According to vdW-DF-cx, tetragonal WHfO$_4$ (I4$_1$md) (with the lattice vectors of IrWO$_4$) has a DOS near E$_F$ (about ±0.4 eV) of 0.376 states/eV per atom.
According to r2SCAN+SOC, tetragonal Nb$_2$CoLaO$_7$Br (P4/mmm) ((001) biaxial strain, ε = +0.75%) has a DOS near E$_F$ (about ±0.4 eV) of 0.241 states/eV per atom, a largest atomic spin magnetic moment of 2.637 μ_B and a largest magnitude of the atomic orbital moment μ$_L$ of 0.368 μ_B.
According to AM05, TiCr2Pt9 (P4/mmm) has a DOS near E$_F$ (about ±0.4 eV) of 0.905 states/eV per atom, a spin polarization near E$_F$ of 51.86 % and a largest atomic spin magnetic moment of 2.870 μ_B.
According to optPBE-vdW, rhombohedral BiBa$_4$O$_6$ (R$\bar{3}$c) has a DOS near E$_F$ (about ±0.4 eV) of 0.236 states/eV per atom.
According to GGA-PBEsol, hexagonal Co$_2$ScC (P6$_2$22) (uniaxial [1$\bar{1}$00] strain of +1.2%) has a DOS near E$_F$ (about ±0.4 eV) of 0.870 states/eV per atom, an energy difference ΔE with respect to the unstrained lattice of 1.116 meV per atom and a σ (uniaxial, tension positive) of 2.584 GPa.
According to HSE, orthorhombic Al$_7$Co$_5$ (Amm2) has a DOS near E$_F$ (about ±0.4 eV) of 0.266 states/eV per atom, a spin polarization near E$_F$ of -9.96 % and a largest atomic spin magnetic moment of 1.896 μ_B.
According to GGA-PBEsol, PdNi (Cmcm) (spins alternating (001) planes) has a DOS near E$_F$ (about ±0.4 eV) of 2.179 states/eV per atom, a largest atomic spin magnetic moment of 0.358 μ_B and a ΔE relative to the ferromagnetic (FM) start of 79.43 meV per Ni atom.
At the vdW-DF2 level, rhombohedral Si$_9$C$_7$ (R3m) (remark: doubtful) shows a DOS near E$_F$ (about ±0.4 eV) of 0.218 states/eV per atom.